First-principles data

Formula & Method & Remark & Result & measured \\
\hline
SrGe/3C-SiC(100) interface & r2SCAN with HSE06 band edges & this method failed its lab check & electron Schottky barrier 0.23 eV; hole Schottky barrier 2.00 eV & - \\
C2/m CuAl(001) on Pnma Sb2Se3(100) & r2SCAN+rVV10 with HSE06 band edges & this method failed a lab check: a barrier's change between two metals on one substrate & electron Schottky barrier 0.40 eV; hole Schottky barrier 0.94 eV & - \\
Re/diamond(100) interface & r2SCAN with HSE06 band edges & this method failed its lab check & electron Schottky barrier 4.26 eV; hole Schottky barrier 1.04 eV & - \\
Hf$_2$Au/InP(100) interface & r2SCAN with HSE06 band edges & this method failed its lab check & electron Schottky barrier 0.30 eV; hole Schottky barrier 1.04 eV & - \\
Li/CdTe(001) interface & r2SCAN with HSE06 band edges & this method failed a lab check: a barrier's change between two contacts on one III–V crystal; this method failed a lab check: a barrier's change between two nitrides or other such compounds on Si or Ge & electron Schottky barrier -0.56 eV; hole Schottky barrier 1.80 eV & - \\
LaCu2 on c-BN(110) & r2SCAN with HSE06 band edges & this method failed its lab check & electron Schottky barrier 2.30 eV; hole Schottky barrier 3.48 eV & - \\
NdTe(100)/CdO(100) Schottky contact & r2SCAN+rVV10 with HSE06 band edges & this method failed a lab check: a barrier's change between two metals on one substrate; 4f levels left out & electron Schottky barrier -1.36 eV; hole Schottky barrier 2.23 eV & - \\
Co(0001) on Li3PO4(010) (lithiophosphate structure) & r2SCAN+rVV10 with HSE06 band edges & - & electron Schottky barrier 4.12 eV & - \\
Pd on GaSb(001) & r2SCAN with HSE06 band edges & this method failed a lab check: a barrier's change between two contacts on one III–V crystal; this method failed a lab check: a barrier's change between two nitrides or other such compounds on Si or Ge & electron Schottky barrier 0.52 eV; hole Schottky barrier 0.02 eV & Pd on GaSb: Schottky barrier for electrons = 0.6 eV (300 K, n-type, highest reported value) \\
amorphous Al2O3 on InGaAs2 & r2SCAN with hybrid band edges, after melting in r2SCAN & this method failed its lab check & electron tunneling barrier 2.981 eV; hole tunneling barrier 3.748 eV & - \\
NiB on 3C-SiC(110) & r2SCAN with HSE06 band edges & this method failed its lab check & electron Schottky barrier 0.62 eV; hole Schottky barrier 1.60 eV & - \\
PdTe(10$\bar{1}$0)/WSe$_2$(0001) Schottky contact & r2SCAN+rVV10 with HSE06 band edges & this method failed a lab check: a barrier's change between two metals on one substrate & electron Schottky barrier 1.10 eV; hole Schottky barrier 0.32 eV & - \\
Ir$_2$Si/N-terminated diamond(111) interface & r2SCAN with HSE06 band edges & this method failed its lab check & electron Schottky barrier 0.73 eV; hole Schottky barrier 4.57 eV & - \\
hexagonal YSi$_2$(10$\bar{1}$1)/rhombohedral MoS$_2$(0001) Schottky contact & r2SCAN+rVV10 with HSE06 band edges & this method failed a lab check: a barrier's change between two metals on one substrate & electron Schottky barrier 0.34 eV; hole Schottky barrier 1.08 eV & - \\
Pb(001) on MgO(001) (rock salt structure) & r2SCAN+rVV10 with HSE06 band edges & - & electron Schottky barrier 3.88 eV & - \\
monolayer WSi2N4 on Sn(100) & r2SCAN+rVV10 with HSE06 band edges & this method failed a lab check: a barrier's change between two contacts, against spectra & electron Schottky barrier 1.107 eV; hole Schottky barrier 1.587 eV & - \\